Computed values

## rock-salt vanadium carbide
revPBE results
second-order elastic constant C44: 187.2 GPa
VRH Poisson's ratio: 0.216
longitudinal sound speed in the polycrystalline material: 10.01 km s⁻¹
transverse sound velocity v_t of the polycrystalline aggregate: 6.022 km s⁻¹
Debye temperature from elastic constants: 949.1 K
expt.: Poisson's ratio 0.22 (cubic)